First-principles data

* AlGa4InN6 [#8]: DFT (r2SCAN) minimum distance between any two atoms 1.884 angstrom
* monoclinic ZrO2 [P21/c]: DFT (LDA) minimum distance between any two atoms 2.041 angstrom
* ordered W0.8Mo0.2 [#12]: DFT (PBE) minimum distance between any two atoms 2.752 angstrom
* ZnAg3 [#12]: DFT (LDA) minimum distance between any two atoms 2.688 angstrom
* wolframite InTaO4 [P2/c]: DFT (r2SCAN) minimum distance between any two atoms 1.891 angstrom
* YAl3N4 [C2/m]: DFT (PBE) minimum distance between any two atoms 1.981 angstrom
* ordered In0.8Al0.2N [#12]: DFT (PBEsol) minimum distance between any two atoms 2.145 angstrom
* Cu6Ni [#12]: DFT (PBE) minimum distance between any two atoms 2.524 angstrom
* Cu2PdPt [#12]: DFT (PBE) minimum distance between any two atoms 2.661 angstrom
* PtFeGeSi [#4]: DFT (PBE) (remark: doubtful) minimum distance between any two atoms 2.318 angstrom
* In2Al2BP5 [#8]: DFT (r2SCAN) minimum distance between any two atoms 1.990 angstrom
* ordered Cd0.75Hg0.25Te [#8]: DFT (PBEsol) minimum distance between any two atoms 2.815 angstrom
* Cu2NiCo3 [#12]: DFT (PBE) minimum distance between any two atoms 2.450 angstrom
* ordered Cd0.75Zn0.25S0.5Se0.5 [#8]: DFT (PBEsol) minimum distance between any two atoms 2.336 angstrom
* RbBSe3 [P21/c]: DFT (PBEsol) minimum distance between any two atoms 2.038 angstrom
* PdNiSi2 [#4]: DFT (r2SCAN) minimum distance between any two atoms 2.381 angstrom
* ordered Al0.25Ga0.75N [#8]: DFT (PBE) minimum distance between any two atoms 1.911 angstrom
* ordered Ga0.6Al0.4P0.8As0.2 [#8]: DFT (PBEsol) minimum distance between any two atoms 2.354 angstrom
* CoCu [C2/m]: DFT (PBE) minimum distance between any two atoms 2.435 angstrom
* Mo3TaN4 [#12]: DFT (PBEsol) minimum distance between any two atoms 2.152 angstrom
* Ge2N2O [Cc]: DFT (PBEsol) minimum distance between any two atoms 1.781 angstrom
* Rb4PdPtC4 [C2/m]: DFT (PBEsol) minimum distance between any two atoms 1.274 angstrom
* ordered Mg0.6Zn0.4O [#12]: DFT (PBE) minimum distance between any two atoms 2.119 angstrom
* WTaSi4 [#12]: DFT (PBE) minimum distance between any two atoms 2.641 angstrom